DFT results

1. Mo3VS2Se6 in Pm, #6, +1.2% biaxial strain in the (001) plane: r²SCAN+D3(BJ) average volume per atom 20.0 Å³/atom
2. Sr4Ag3Sn in Pmm2, #25: GGA-PBEsol average volume per atom 31.3 Å³/atom
3. Ba3NiO4 in R-3c, #167, +1% biaxial strain in the (0001) plane: GGA-PBEsol average volume per atom 18.0 Å³/atom
4. β-PbO in Pbcm, +3.6% biaxial strain in the (100) plane: r²SCAN+rVV10 d_max from O to its first coordination shell 2.539 Å, ε⊥ (normal to the (100) plane) -1.949 %
5. Ge2H8NO2P in P21/c, #14: HISS calculated lowest direct band-gap energy E_dir 5.013 eV
6. ordered Sr0.5Ca0.5F2 in P4/mmm, #123: r2SCAN meta-GGA average volume per atom 14.8 Å³/atom
7. BaCaPb in P4/nmm, #129: N12 average volume per atom 39.6 Å³/atom
8. AlB2-type zirconium boride, -3% uniaxial strain along [1-100]: HSE06 hybrid DFT calculated band gap 0.00 eV
9. Ta2W3Ti2 in R-3m: PET-OMat-S (machine-learned potential) bulk modulus 190 GPa
10. Hf4ZnGaN2 in P-6m2, #187: r2SCAN meta-GGA average volume per atom 15.3 Å³/atom
11. Zn2N in P42/mnm, #136: v2-sregTM DOS within ~0.2 eV of EF 0.432 states/eV per atom
12. 4Hc-tantalum(IV) selenide in P63mc, #186, +2.25% shear strain between [11-20] and [0001]: r²SCAN+D3(BJ) DOS within ~0.4 eV of EF 0.635 states/eV per atom, strain energy Es 0.435 meV atom⁻¹, τ_shear 0.281 GPa